Simulation summary

Task: estimate the PBEsol on HSE06 geometries result for the O<sub>i</sub>–Y<sub>La</sub> pair in hexagonal lanthanum sesquioxide (charge -1, spin 1/2, about Cs symmetry, nucleus: La with 7 O at 2.38 to 2.84 Å, 3.55 Å from the atom with the most spin, mean of 2 alike) (remark: this charge is never the stable one; the isotropic part lacks core polarization).
Answer: ¹³⁹La isotropic hyperfine coupling constant -11.4 MHz and ¹³⁹La dipolar hyperfine term A<sub>dip</sub> (A∥ = A<sub>iso</sub> + 2A_dip) 1.16 MHz